Calculated properties

(010) Cs$_{2}$MgCd$_{2}$Te$_{4}$ surface (Ibam, no. 72) by r²SCAN+rVV10 → surface energy 0.32 J/m²
(101) CaY$_{2}$Te$_{4}$ surface (Pnma, no. 62) by r²SCAN+rVV10 (remark: perhaps lowered by a distortion) → surface energy 0.47 J/m²
(100) zircon-type HfSiO$_{4}$ surface by r²SCAN+rVV10 → surface energy 1.37 J/m²
Ba2In2Te3 (R-3m), (0001) surface by r²SCAN+rVV10 → surface energy 0.34 J/m²